Calculated properties

Crystal; Symmetry; Case; Method; Remark; Result
hexagonal VW5N6; #187; neutral W vacancy defect (site 3 of 3), 48-atom simulation cell; DFT-PBEsol; -; electronic density of states near the Fermi level (within about 0.4 eV) 0.407 states/eV per atom
Zr4WZn3; P4/mmm; (110) surface, 7.1 Å film; HSEsol; -; electron work function 4.30 eV
monoclinic Cs3RbLi2Sb2; #6; -; DFT-PBEsol; -; atomic volume 40.9 Å³ per atom
(311) cubic Au3Cu surface; #221; 6.0 Å thin film; DFT-PBEsol; -; surface formation energy 1.34 J/m²
titanite-type CaGe2O5; #15; C atom occupying a Ge lattice site (6-fold site), site fraction 1/8; DFT (LDA); -; "computed width of the largest electronic gap close to EF 2.330 eV; computed energy gap between occupied and unoccupied states 2.330 eV"
Sc3HfAl8; R3m; Mg substituting for Sc (next to 12 Al, 1 Hf and 3 Sc), 1 in 12; DFT-PBEsol; -; energy of substitution 1.53 eV
monoclinic Rb2Si2Se5; #15; -; DFT-PBEsol; -; atomic volume 32.3 Å³ per atom
monoclinic Sr2CaPt8Pd; #12; neutral Pt vacancy defect (6-fold site), 36-atom simulation cell; DFT-r2SCAN; -; "mean outward displacement of first-shell atoms from the defect site -0.038 Å; largest atomic shift in the host crystal 0.106 Å"
orthorhombic TaVO5; #62; As atom occupying an O lattice site (site 1 of 4), site fraction 1/20; B3PW91; -; computed energy gap between occupied and unoccupied states 0.000 eV
monoclinic BeCd4Te5; #8; S atom occupying a Te lattice site (next to 1 Be), site fraction 1/15; r2SCAN+SOC; doubtful: it includes the strain energy of another functional's geometry; energy of substitution -0.58 eV
monoclinic ordered In0.75Ga0.25Sb; #5; Sn atom occupying a Sb lattice site (site 1 of 2), site fraction 1/12; HSEsol; -; electronic density of states near the Fermi level (within about 0.4 eV) 0.379 states/eV per atom
triclinic HfZr2S5Te; #1; -; PET-OMat-S+D3(BJ) (machine-learned potential); -; B0 34 GPa
triclinic ZnAlSiN3; #1; B atom occupying an Al lattice site, site fraction 1/6; DFT-r2SCAN; -; "a-axis lattice constant 4.929 Å; b-axis length 5.316 Å; c 5.317 Å; average of the 4 shortest interatomic distances from the doping site 1.653 Å; per-atom volume change ΔV/V0 -2.803 %"
purple plague (AuAl2); -; -; r2SCAN+SOC; doubtful; electronic density of states near the Fermi level (within about 0.4 eV) 0.303 states/eV per atom
monoclinic ordered HfSe1.5Te0.5; #6; isolated sheet, 1-layer-thick film; mBEEF; -; E_vac − E_VBM 5.39 eV
rhombohedral NiCuAl3; #160; -; DFT-r2SCAN; -; electronic density of states near the Fermi level (within about 0.4 eV) 0.351 states/eV per atom
(0001) rhombohedral Ta2W3Mo2 surface; #166; 12.9 Å thin film; DFT-HSE06; -; computed energy band gap 0.00 eV
rhombohedral Ni3Zn3Ga; #166; -; MACE-MPA-0 (machine-learned potential); -; atomic volume 13.5 Å³ per atom
(001) orthorhombic LaPdGe2 surface; #63; 4.4 Å thin film; DFT-r2SCAN; -; electronic density of states near the Fermi level (within about 0.2 eV) 0.792 states/eV per atom
(100) tetragonal LaAgSb2 surface; #129; 6.6 Å thin film; DFT-r2SCAN; -; "average nearest-neighbor distance 2.968 Å; slab thickness between the outermost nuclei 5.010 Å; minimum atomic pair distance r_min 2.738 Å"
orthorhombic MnSnSb2O8; #65; neutral Mn-on-Sb antisite defect, 24-atom simulation cell; r2SCAN-L; not the ground state; "electronic density of states near the Fermi level (within about 0.4 eV) 0.161 states/eV per atom; spin polarization near EF 92.31 %; net μ_spin per cell 11.98 Bohr magnetons; largest local magnetic moment (spin contribution) 4.077 Bohr magnetons"
CaBi2O4; C2/m; Zr substituting for Bi, 1 in 8; DFT-r2SCAN; doubtful; "net μ_spin per cell 0.333 Bohr magnetons; largest local magnetic moment (spin contribution) 0.024 Bohr magnetons"
tetragonal Ti2SiAs3; #115; Ta atom occupying a Ti lattice site, site fraction 1/8; DFT-HSE06; -; electronic density of states near the Fermi level (within about 0.4 eV) 0.260 states/eV per atom
Nb3Ag2; I4/mmm; (110) surface, 4.7 Å film; DFT-PBEsol; -; electron work function 4.46 eV